Calculated properties

[PBEsol] otherwise H-terminated Si(110), band of the Si-H stretch of SiH bonded to three Si (3 modes per cell) at the reacting site after the step SiH2Cl2(g) → SiHCl2* + H* (at two bonded surface atoms (bare Si and bare Si)), 1.3 nm² cell (remark: the product may have lower forms): average bond length for the stretching mode = 1.506 Å
[r2SCAN+rVV10] α-cristobalite SiO2(101) with 4.9 NH2 per nm², band of the N-H stretch of weakly hydrogen-bonded NH2 bonded to Hf and Si (one mode per cell) at the reacting site after the step N-H* + Hf(NEtMe)4 → N-Hf(NEtMe)3* + HNEtMe, 1.6 nm² cell (remark: one of several forms of this termination; the product may have lower forms): average bond length for the stretching mode = 1.028 Å, Cartesian interatomic force constant along the bond = 36.7 eV/Å², length of the H···N hydrogen bond = 2.35 Å